Na2LiAg2F5 (Imm2), at 6 GPa; PBE; calculated band gap 0.8 eV
MoC (P63/mmc), on the lattice of MoN; WC; calculated band gap 0.0 eV [experiment: unstrained MoC (phase not stated): band gap 0 eV (a metal, no gap)]
HfMgO3 (P4mm); PBE+D3(BJ); calculated band gap 2.1 eV
Cs2Li2O4Si (P-1), (100) biaxial strain, ε = -1.2%; HSE06@PBE; calculated band gap 5.6 eV
LuAlN2 (I41/amd), on the lattice of YAlN2; HSE06@PBE; calculated band gap 2.4 eV
As4Ge3 (P63/m); PBEsol; calculated band gap 0.0 eV
CKNS (Pbcm); vdW-DF; calculated band gap 4.1 eV
CdCl6In2Mn (R3), at the lattice parameters of Ag2CdMnCl6; PBE; calculated band gap 1.7 eV
CrN4Ti3 (C2/m); optB86b-vdW; calculated band gap 0.0 eV
BaO6PbSn2 (P4/mmm), [110], [001] shear strain component = +1.2%; PBE; calculated band gap 1.3 eV
tetragonal PbTiO3 (P4mm), -0.8% biaxial strain in the (110) plane; PBE+U; calculated band gap 2.2 eV
Ga2AlP2As (P3m1), +2% uniaxial strain along [1-100], other dimensions held; HSE06@PBE; calculated band gap 2.1 eV